r2SCAN gives a neutral Fe vacancy in FeSe2 (Pa-3) (Fe-rich) a formation energy E_f of 1.76 eV. r2SCAN predicts that a neutral As vacancy in NiAs-type TiAs (P63/mmc) (As-rich) has a formation energy E_f of 4.06 eV. r2SCAN+rVV10 gives a neutral missing Te atom in BiTe (P-3m1, No. 164) (Wyckoff 2d, x = 1/3, y = 2/3, z = 0.06, tellurium-rich growth) a formation energy E_f of 1.82 eV. r2SCAN gives a neutral Sc vacancy in Sc2VO4(AsO4) (I-4m2) (site 2c at 0 0.5 0.25, Sc-rich) a formation energy E_f of 15.13 eV. r2SCAN+rVV10 predicts that a neutral missing Mo atom in V2MoO8 (Cmm2, No. 35) (Mo-rich) (remark: Another defect let the crystal relax to a form that is 2 meV per atom lower, so the crystal is unstable at 0 K) has a formation energy E_f of 11.38 eV. r2SCAN+rVV10 gives a neutral missing Mg atom in ordered Mg0.5Zn0.5Se (R3m, No. 160) (Mg-rich) a formation energy E_f of 5.35 eV. r2SCAN gives a neutral missing Sc atom in Sc8PtAu2 (C2/m, No. 12) (under Sc-rich conditions, 4i site with fractional coordinates 0.09, 0, 0.45) a formation energy E_f of 1.52 eV. r2SCAN+rVV10 gives a neutral missing Sb atom in GaSb (Sb-rich) (remark: ends as Ga on Sb's site beside a vacancy of Ga) a formation energy E_f of 2.72 eV. r2SCAN predicts that a neutral missing O atom in Pb2ZrTiO6 (P4mm, No. 99) (oxygen-rich environment, lattice site 4d at (x, y, z) = (0.26, 0.26, 0.35)) has a formation energy E_f of 5.35 eV. r2SCAN gives a neutral missing P atom in SrAl2(PO4)2F2 (P2_12_12_1, No. 19) (4a position, fractional coordinates 0.03, 0.53, 0.5, phosphorus-rich environment) a formation energy E_f of 13.53 eV. r2SCAN predicts that a neutral Y vacancy in Y4C5 (Pbam) (site 4g at 0.11 0.2 0, Y-rich) has a formation energy E_f of 3.97 eV. r2SCAN+rVV10 predicts that a neutral missing Te atom in ordered Mg0.5Cd0.5Te (Pmc2_1, No. 26) (2a position, fractional coordinates 0, 0.16, 0.63, tellurium-rich environment) has a formation energy E_f of 3.11 eV.